DFT results

compound; system; functional; remark; molecular adsorption energy (negative if bound) [eV]
a-HfO₂ (6.7 OH/nm²); "MoO2Cl2 adsorbed on a full inhibitor layer of bis(dimethylamino)dimethylsilane (bound by SiMe2(NMe2)2 + H* → SiC4H12N* + C2H7N; 1.7 per nm²), less one molecule per cell,, surface cell area 1.19 nm²"; rev-vdW-DF2//r²SCAN+rVV10; "not checked against measurements; includes a rearrangement of the surface; one patch of a glass that a learned potential made"; -1.25
clean (100) surface of copper; MoCl5 adsorbed, surface cell area 1.01 nm²; rev-vdW-DF2//r²SCAN+rVV10; this method missed its lab check on desorption; -3.18
amorphous Si3N4 with 4.3 NH2 and 4.3 NH per nm²; triisobutylaluminium adsorbed, 2.33 nm² cell; rev-vdW-DF2//r²SCAN+rVV10; "not checked against measurements; one patch of a glass that a learned potential made; the slab has a lower form"; -1.78
amorphous Al2O3 with 7.2 F per nm²; bis(cyclopentadienyl)ruthenium adsorbed, 1.11 nm² cell; r²SCAN+rVV10; "not checked against measurements; one patch of a glass that a learned potential made; the slab has a lower form"; -1.03
hydroxylated (0001) surface of wurtzite ZnO with 5.6 bridging OH groups per nm²; "MoO2Cl2 adsorbed on a full inhibitor layer of aniline (bound by aniline + OH* → C6H6N* + H2O; 4.9 per nm²), surface cell area 1.44 nm²"; HSE06-D3(BJ)//r²SCAN+rVV10; "not checked against measurements; the polar slab has an unscreened field"; -0.44
disordered RuO₂ on Ru(0001) with an OH density of 3.8 nm⁻² (ruthenium native-oxide model); "bis(ethylcyclopentadienyl)ruthenium adsorbed on a full inhibitor layer of butylphosphonic acid (bound by BuPO3H2 + OH* → PC4H10O3* + H2O; 3.8 per nm²), less one molecule per cell,, surface cell area 1.57 nm²"; optB88-vdW//r²SCAN+rVV10; "not checked against measurements; its electronic state is in doubt; one patch of a glass that a learned potential made; the reference layer relaxed to a lower form"; -1.25
bare W(110); "H2O adsorbed on a full inhibitor layer of butylamine (bound by BuNH2 → C4H10N* + ½ H2; 6.1 per nm²), 1.48 nm² cell"; optB88-vdW//r²SCAN+rVV10; r2SCAN+rVV10 missed its lab check on layers' densities and losses; -0.13
dimerized Si(100)-(2×1) slab bearing one OH per dimer along one side of the row and one H per dimer along the other; tetrakis(ethylmethylamido)hafnium adsorbed, surface cell area 1.18 nm²; r²SCAN+rVV10; "not checked against measurements; crowded by its periodic images"; -1.26
bare TiN(100); "tricarbonyl(trimethylenemethane)ruthenium adsorbed on a full inhibitor layer of acetone (bound by acetone → C3H5O* + ½ H2; 3.4 per nm²), less one molecule per cell,, 1.78 nm² cell"; optB88-vdW//r²SCAN+rVV10; not checked against measurements; -0.95
methylated a-SiO₂ slab modeling SiOCH, bearing 2.8 Si-CH₃ groups and 1.4 OH groups per nm²; "bis(N,N'-diisopropylacetamidinato)manganese adsorbed on a full inhibitor layer of (dimethylamino)trimethylsilane (bound by SiMe3(NMe2) + H* → SiC3H9* + C2H7N; 0.7 per nm²), surface cell area 1.45 nm²"; optB88-vdW//r²SCAN+rVV10; "not checked against measurements; one patch of a glass that a learned potential made; the slab may have a lower form"; -1.41
clean (10-10) surface of ruthenium; MoOCl4 adsorbed, surface cell area 0.92 nm²; rev-vdW-DF2//r²SCAN+rVV10; "this method missed its lab check on desorption; a bond of the adsorbed molecule is much longer than in the gas; its electronic state is in doubt; r2SCAN+rVV10's magnetism here may be an artefact"; -5.85
clean (111) surface of platinum; (2,4-dimethylpentadienyl)(ethylcyclopentadienyl)ruthenium adsorbed, surface cell area 1.07 nm²; optB88-vdW//r²SCAN+rVV10; "not checked against measurements; its electronic state is in doubt; the adsorbed molecule has a nearly broken bond"; -2.58
bare W-terminated WC(0001); "bis(ethylcyclopentadienyl)ruthenium adsorbed on a full inhibitor layer of (dimethylamino)trimethylsilane (bound by SiMe3(NMe2) → SiC4H12N* + CH3*; 1.1 per nm²), surface cell area 0.88 nm²"; r²SCAN+rVV10; "not checked against measurements; crowded by its periodic images"; -0.97
hydroxylated rutile SnO₂(110) surface, terminal OH density 4.7 nm⁻² and bridging OH density 4.7 nm⁻²; "bis(ethylcyclopentadienyl)ruthenium adsorbed on a full inhibitor layer of (dimethylamino)trimethylsilane (bound by SiMe3(NMe2) + H* → SiC3H9* + C2H7N; 2.3 per nm²), surface cell area 1.29 nm²"; rev-vdW-DF2//r²SCAN+rVV10; "not checked against measurements; sensitive to the slab's thickness"; -0.47
bare Mo(110); bis(cyclopentadienyl)cobalt adsorbed, 1.12 nm² cell; optB88-vdW//r²SCAN+rVV10; "not checked against measurements; crowded by its periodic images; the adsorbed molecule has a nearly broken bond"; -4.03
clean distorted cubic-phase TaN(100); butanal adsorbed, surface cell area 1.54 nm²; r²SCAN+rVV10; "not checked against measurements; a bond of the adsorbed molecule is much longer than in the gas; its electronic state is in doubt; the ideal slab's distortion is peculiar to this cell"; -2.88
clean (111) surface of iridium; MoF6 adsorbed, surface cell area 1.02 nm²; rev-vdW-DF2//r²SCAN+rVV10; "this method missed its lab check on desorption; the adsorbed molecule has a nearly broken bond"; -0.31
clean (0001) surface of cobalt; "H2 adsorbed on a full inhibitor layer of acetylacetone (enol) (bound by Hacac → C5H7O2* + ½ H2; 2.7 per nm²), surface cell area 1.47 nm²"; RPBE//r²SCAN+rVV10; r2SCAN+rVV10 missed its lab check on layers' densities and losses; 0.08
amorphous WO3 with 4.1 OH per nm² (a model of tungsten's native oxide); "MoO2Cl2 adsorbed on a full inhibitor layer of butylphosphonic acid (bound by BuPO3H2 + OH* → PC4H10O3* + H2O; 1.4 per nm²), 1.46 nm² cell"; rev-vdW-DF2//r²SCAN+rVV10; "not checked against measurements; includes a rearrangement of the surface; one patch of a glass that a learned potential made"; -0.58
Cu₂O(100) with 5.6 bridging OH per nm² (a model of copper's native oxide), carrying the product of O-H* + WF₆ → O-WF₅* + HF; H2 adsorbed, surface cell area 1.43 nm²; r²SCAN+rVV10; not checked against measurements; -0.10
AlN(0001), with NH2 on three in four of the top Al atoms and NH3 on the rest, carrying the product of Mo(C6H6)2 → Mo(C6H6)* + C6H6; H2 adsorbed, surface cell area 1.00 nm²; r²SCAN+rVV10; "not checked against measurements; the polar slab has an unscreened field; the precursor's own reaction is doubtful"; -0.05
bare C54-phase TiSi₂(001); "H2O adsorbed on a full inhibitor layer of trimethoxy(propyl)silane (bound by Si(nPr)(OMe)3 → SiC5H13O2* + CH3O*; 1.3 per nm²), surface cell area 1.57 nm²"; rev-vdW-DF2//r²SCAN+rVV10; "r2SCAN+rVV10 missed its lab check on layers' densities and losses; the slab has a lower form"; -0.81